Computed values

Formula; Case; Theory; Remark; Z*(Al), mean [e]; Z*(Hf), mean [e]; Z*(Nb), mean [e]; Z*(O), mean [e]
Al/Nb co-doped tetragonal HfO2 (P42/nmc) with 6.25% Al and 6.25% Nb on the cation sites; coherent with the (001) plane of the polar phase at -2% biaxial strain, in its own most stable orientation, one SQS supercell (Hf28Al2Nb2O64); r2SCAN+rVV10; the tetragonal cell is distorted, and is tetragonal only on average; 3.25; 5.16; 6.10; -2.55